Computed values

formula & space group & system & method & volume [Å³ per atom] \\
\hline
Ga$_3$BP$_3$As & Amm2 & - & r²SCAN & 18.5 \\
ordered Sc$_{0.5}$Ga$_{0.5}$N & R-3m & uniaxially strained by +2.4% along [11-20] & MACE-MPA-0 (machine-learned potential) & 10.7 \\
Al$_5$N$_2$PAs$_2$ & R3m & 2 GPa & r²SCAN & 16.6 \\
HfSe$_2$IBr & C2 & - & MACE-MPA-0+D3(BJ) (machine-learned potential) & 29.0 \\
Al4AsSb3 & P3m1 & -1.5% uniaxial strain along [0001] & PBEsol & 27.4 \\
ZnTaHf & Ima2 & - & PBEsol & 17.4 \\
Mo$_5$V & Cmmm & - & HSE03 & 15.0 \\
In$_5$AuBa & P4/mmm & - & WC & 27.0 \\
ordered Mg$_{0.5}$Cd$_{0.5}$Se & Cm & - & PBEsol & 27.1 \\
BaRbSb & P6$_3$/mmc & - & HSE06 & 40.6 \\
ordered Sr$_{0.75}$Ca$_{0.25}$S & Pm-3m & - & MACE-MPA-0 (machine-learned potential) & 26.8 \\
Ga$_5$Ti$_3$ & Pmmm & - & LDA & 14.7 \\